orthorhombic Dy<sub>3</sub>Ru<sub>2</sub>Ge<sub>3</sub> [Cmcm], 99Ru Mössbauer effect / r2SCAN / chemical isomer shift of Ru relative to ruthenium metal -0.38 mm/s / signed quadrupole coupling constant (QCC) of Ru -0.45 mm/s / V<sub>zz</sub>(Ru) -5.82 ×10²¹ V/m² / electric field gradient asymmetry η at the ruthenium nucleus 0.51
Ni2RuAl3 [P4/mmm], 99Ru Mössbauer spectrum / r2SCAN / chemical isomer shift of Ru relative to ruthenium metal -0.38 mm/s / signed quadrupole coupling constant (QCC) of Ru 0.38 mm/s / V<sub>zz</sub>(Ru) 4.96 ×10²¹ V/m² / electric field gradient asymmetry η at the ruthenium nucleus 0.00
trigonal LaCoRuO<sub>6</sub> [P312], 99Ru Mössbauer effect / r2SCAN / chemical isomer shift of Ru relative to ruthenium metal 0.21 mm/s / signed quadrupole coupling constant (QCC) of Ru 0.06 mm/s / V<sub>zz</sub>(Ru) 0.83 ×10²¹ V/m² / electric field gradient asymmetry η at the ruthenium nucleus 0.00
rhombohedral Sc<sub>4</sub>NiRu<sub>2</sub> [R-3m], 99Ru Mössbauer effect / r2SCAN / chemical isomer shift of Ru relative to ruthenium metal 0.28 mm/s / signed quadrupole coupling constant (QCC) of Ru -0.05 mm/s / V<sub>zz</sub>(Ru) -0.66 ×10²¹ V/m² / electric field gradient asymmetry η at the ruthenium nucleus 0.00
orthorhombic DyRuSi [Pnma], 99Ru Mössbauer effect / r2SCAN / chemical isomer shift of Ru relative to ruthenium metal -0.23 mm/s / signed quadrupole coupling constant (QCC) of Ru 0.56 mm/s / V<sub>zz</sub>(Ru) 7.19 ×10²¹ V/m² / electric field gradient asymmetry η at the ruthenium nucleus 0.15
tetragonal Ta<sub>3</sub>W<sub>2</sub>Ru [P4/mmm], 99Ru Mössbauer effect / r2SCAN / chemical isomer shift of Ru relative to ruthenium metal -0.05 mm/s / signed quadrupole coupling constant (QCC) of Ru -0.45 mm/s / V<sub>zz</sub>(Ru) -5.85 ×10²¹ V/m² / electric field gradient asymmetry η at the ruthenium nucleus 0.00
tetragonal EuRuOsP<sub>2</sub> [I-4m2], 99Ru Mössbauer effect / r2SCAN / chemical isomer shift of Ru relative to ruthenium metal -0.45 mm/s / signed quadrupole coupling constant (QCC) of Ru 0.36 mm/s / V<sub>zz</sub>(Ru) 4.70 ×10²¹ V/m² / electric field gradient asymmetry η at the ruthenium nucleus 0.00
TaRu2Be [Fm-3m], 99Ru Mössbauer spectrum / r2SCAN / chemical isomer shift of Ru relative to ruthenium metal -0.18 mm/s / signed quadrupole coupling constant (QCC) of Ru 0.00 mm/s
CaRuO3 [R-3], 99Ru Mössbauer spectrum / r2SCAN / chemical isomer shift of Ru relative to ruthenium metal -0.27 mm/s / signed quadrupole coupling constant (QCC) of Ru -1.35 mm/s / V<sub>zz</sub>(Ru) -17.4 ×10²¹ V/m² / electric field gradient asymmetry η at the ruthenium nucleus 0.00
Ni3RuSi2 [Pmc21], 99Ru Mössbauer spectrum / r2SCAN / chemical isomer shift of Ru relative to ruthenium metal -0.50 mm/s / signed quadrupole coupling constant (QCC) of Ru -0.24 mm/s / V<sub>zz</sub>(Ru) -3.13 ×10²¹ V/m² / electric field gradient asymmetry η at the ruthenium nucleus 0.79
tetragonal V<sub>4</sub>Mo<sub>3</sub>Ru [P4/mmm], 99Ru Mössbauer effect / r2SCAN / chemical isomer shift of Ru relative to ruthenium metal 0.14 mm/s / signed quadrupole coupling constant (QCC) of Ru 0.03 mm/s / V<sub>zz</sub>(Ru) 0.36 ×10²¹ V/m² / electric field gradient asymmetry η at the ruthenium nucleus 0.00
monoclinic La<sub>6</sub>RuIr<sub>2</sub>Cl<sub>3</sub> [C2/m], 99Ru Mössbauer effect / r2SCAN+rVV10 / chemical isomer shift of Ru relative to ruthenium metal 0.53 mm/s / signed quadrupole coupling constant (QCC) of Ru -0.55 mm/s / V<sub>zz</sub>(Ru) -7.08 ×10²¹ V/m² / electric field gradient asymmetry η at the ruthenium nucleus 0.09
tetragonal Zr<sub>6</sub>RuZn [I4/mmm], 99Ru Mössbauer effect / r2SCAN / chemical isomer shift of Ru relative to ruthenium metal 0.13 mm/s / signed quadrupole coupling constant (QCC) of Ru -0.13 mm/s / V<sub>zz</sub>(Ru) -1.63 ×10²¹ V/m² / electric field gradient asymmetry η at the ruthenium nucleus 0.00
tetragonal CaRuGa<sub>5</sub> [P4/mmm], 99Ru Mössbauer effect / r2SCAN / chemical isomer shift of Ru relative to ruthenium metal -0.32 mm/s
tetragonal Hf<sub>2</sub>RuAu [P4/mmm], 99Ru Mössbauer effect / r2SCAN / chemical isomer shift of Ru relative to ruthenium metal -0.02 mm/s / signed quadrupole coupling constant (QCC) of Ru 0.06 mm/s / V<sub>zz</sub>(Ru) 0.73 ×10²¹ V/m² / electric field gradient asymmetry η at the ruthenium nucleus 0.00
Hf2Ta2Ru [I4/mmm], 99Ru Mössbauer spectrum / r2SCAN / chemical isomer shift of Ru relative to ruthenium metal -0.11 mm/s / signed quadrupole coupling constant (QCC) of Ru -0.38 mm/s / V<sub>zz</sub>(Ru) -4.87 ×10²¹ V/m² / electric field gradient asymmetry η at the ruthenium nucleus 0.00
hexagonal Ru<sub>3</sub>Ir [P6<sub>3</sub>/mmc], 99Ru Mössbauer effect / r2SCAN / chemical isomer shift of Ru relative to ruthenium metal -0.05 mm/s / signed quadrupole coupling constant (QCC) of Ru -0.04 mm/s / V<sub>zz</sub>(Ru) -0.52 ×10²¹ V/m² / electric field gradient asymmetry η at the ruthenium nucleus 0.69
orthorhombic Sc<sub>2</sub>RuP [Amm2], 99Ru Mössbauer effect / r2SCAN / chemical isomer shift of Ru relative to ruthenium metal -0.09 mm/s / signed quadrupole coupling constant (QCC) of Ru 0.45 mm/s / V<sub>zz</sub>(Ru) 5.82 ×10²¹ V/m² / electric field gradient asymmetry η at the ruthenium nucleus 0.95
CsCl-type YbRu, 99Ru Mössbauer effect / r2SCAN / chemical isomer shift of Ru relative to ruthenium metal -0.21 mm/s / signed quadrupole coupling constant (QCC) of Ru 0.00 mm/s
cubic ScZrRuRh [F-43m], 99Ru Mössbauer effect / r2SCAN / chemical isomer shift of Ru relative to ruthenium metal -0.09 mm/s / signed quadrupole coupling constant (QCC) of Ru 0.00 mm/s
orthorhombic Y<sub>2</sub>NiRu [Amm2], 99Ru Mössbauer effect / r2SCAN / chemical isomer shift of Ru relative to ruthenium metal 0.17 mm/s / signed quadrupole coupling constant (QCC) of Ru -0.28 mm/s / V<sub>zz</sub>(Ru) -3.62 ×10²¹ V/m² / electric field gradient asymmetry η at the ruthenium nucleus 0.80
tetragonal Sc<sub>2</sub>Ru [I4/mmm], 99Ru Mössbauer effect / r2SCAN / chemical isomer shift of Ru relative to ruthenium metal 0.00 mm/s / signed quadrupole coupling constant (QCC) of Ru 0.38 mm/s / V<sub>zz</sub>(Ru) 4.96 ×10²¹ V/m² / electric field gradient asymmetry η at the ruthenium nucleus 0.00
tetragonal V<sub>2</sub>WRu [P4/mmm], 99Ru Mössbauer effect / r2SCAN / chemical isomer shift of Ru relative to ruthenium metal 0.11 mm/s / signed quadrupole coupling constant (QCC) of Ru 0.51 mm/s / V<sub>zz</sub>(Ru) 6.55 ×10²¹ V/m² / electric field gradient asymmetry η at the ruthenium nucleus 0.00
tetragonal Nb<sub>2</sub>RuPd [P4/mmm], 99Ru Mössbauer effect / r2SCAN / chemical isomer shift of Ru relative to ruthenium metal 0.02 mm/s / signed quadrupole coupling constant (QCC) of Ru 0.17 mm/s / V<sub>zz</sub>(Ru) 2.18 ×10²¹ V/m² / electric field gradient asymmetry η at the ruthenium nucleus 0.00